Computed values

A15 Cr3Rh (Pm-3n), +1% biaxial strain in the (001) plane, other dimensions held by HSE06 → calculated band gap 0.0 eV; vs experiment: unstrained Cr3Rh (A15, Pm-3n): band gap = 0 eV (a metal, no gap)
trigonal AgSnSb (P3m1), biaxial ε∥ = +0.5%, (0001) plane by vdW-DF-C09 (remark: doubtful: it relaxed to a cell whose proportions differ from the given one's by over 8%) → density of states within about 0.2 eV of the Fermi level 0.505 states/eV per atom, mean Fermi velocity 9.011 10⁵ m/s, energy relative to the unstrained cell 0.240 meV/atom, mean in-plane stress, positive in tension 0.128 GPa